First-principles data

CsOH [Cmc2₁] by r2SCAN+rVV10 => crystal density 4.66 g/cm3, energy relative to competing phases -172 meV/atom, E_coh 3.45 eV atom⁻¹
La2SeS2 [P-3m1] by r2SCAN => crystal density 4.95 g/cm3, energy relative to competing phases 18 meV/atom, E_coh 5.71 eV atom⁻¹
ScBC [P63/mmc] by r2SCAN => crystal density 4.20 g/cm3, energy relative to competing phases 42 meV/atom, density of states at the Fermi energy 0.11 per eV per atom
LuOs2 [Fd-3m] by PBE => crystal density 17.45 g/cm3, E_coh 7.29 eV atom⁻¹, density of states at the Fermi energy 1.14 per eV per atom
Cr-Zn-Al compound CrZnAl₂ [I4/mmm], ISPIN = 1 by r2SCAN => crystal density 5.25 g/cm3, E_coh 3.07 eV atom⁻¹, density of states at the Fermi energy 0.084 per eV per atom
rubidium mercury oxide (Rb₂HgO₂) [I4/mmm] by r2SCAN => crystal density 5.50 g/cm3, energy relative to competing phases -248 meV/atom, E_coh 2.68 eV atom⁻¹
Hg₃Te₂Se [C2] by r2SCAN+rVV10 => crystal density 8.80 g/cm3, energy relative to competing phases 13 meV/atom, E_coh 1.84 eV atom⁻¹
manganese iron oxide (MnFeO₂) [C2/m] by r2SCAN+U+rVV10 => crystal density 5.66 g/cm3, energy relative to competing phases 18 meV/atom
Sr₂HfGeO₆ [C2/m] by r2SCAN+rVV10 => crystal density 7.11 g/cm3, energy relative to competing phases -14 meV/atom, E_coh 6.33 eV atom⁻¹
chromium tungsten oxide (CrW₂O₆) [Cm] by r2SCAN+U => crystal density 8.63 g/cm3
Mn₄SeS₃ [Imm2] by r2SCAN => crystal density 4.63 g/cm3, energy relative to competing phases 35 meV/atom, E_coh 4.08 eV atom⁻¹
lanthanum rhodium arsenide (La₃Rh₃As₄) [I-43d] by r2SCAN => crystal density 7.84 g/cm3, energy relative to competing phases 258 meV/atom, E_coh 4.99 eV atom⁻¹, density of states at the Fermi energy 0.64 per eV per atom
TbPtGe [Imm2] by PBE => crystal density 11.91 g/cm3, energy relative to competing phases -129 meV/atom, density of states at the Fermi energy 0.34 per eV per atom
radium germanide (RaGe₃) [R-3m] by r2SCAN => crystal density 6.58 g/cm3, energy relative to competing phases 112 meV/atom, E_coh 3.58 eV atom⁻¹, density of states at the Fermi energy 0.07 per eV per atom
nickel copper silicide (NiCuSi) [P-62m] by r2SCAN => crystal density 7.07 g/cm3, energy relative to competing phases 88 meV/atom, E_coh 4.64 eV atom⁻¹, density of states at the Fermi energy 0.30 per eV per atom
silver fluoride (AgF₂) [I4/mcm] by r2SCAN => crystal density 5.84 g/cm3, energy relative to competing phases 23 meV/atom, E_coh 2.85 eV atom⁻¹ [observed: AgF2 (Pbca): density 5.942 g/cm³ (293 K)]